HSE06 hybrid DFT run on LaTiN2 [P4/mmm, tetragonal] (remark: doubtful: it includes the strain energy of another functional's geometry) finished: formation energy per atom = -1.38 eV/atom
rSCAN run on CsKPdBr4 [I-4m2, tetragonal] (remark: doubtful: it includes the strain energy of another functional's geometry) finished: formation energy per atom = -1.43 eV/atom